Simulation summary

* CeNiIn (#189): r²SCAN slope of ln(magnetic moment) vs. ln(volume) 2.28, bulk modulus −V(∂P/∂V) 74.9 GPa
* Ca₂La₃Sb₃ (#193): r2SCAN+rVV10 slope of ln(magnetic moment) vs. ln(volume) 0.44, bulk modulus −V(∂P/∂V) 50.6 GPa
* CrGeOS (Amm2): r2SCAN+rVV10 slope of ln(magnetic moment) vs. ln(volume) 0.40, bulk modulus −V(∂P/∂V) 43.8 GPa
* Sc6Sn2C (Fm-3m): r²SCAN slope of ln(magnetic moment) vs. ln(volume) 1.55, bulk modulus −V(∂P/∂V) 81.4 GPa